Simulation summary

Crystal & Symmetry & Case & Theory & Calculated band gap Eg [eV] & experimental value \\
\hline
β-silicon nitride(0001) & - & 4.4 Å film & optB88-vdW & 1.21 & bulk Si3N4 (amorphous): band gap 5.0 eV (approximate value) \\
CsBaI3 & Pnma & - & DFT-PBEsol & 3.61 & - \\
Ge3Si5 & Cm & - & PBE0 & 1.84 & - \\
monoclinic InGaO3 & - & - & HSE06@PBE & 3.08 & band gap 3.3 eV (β-Ga2O3 type, approximate) \\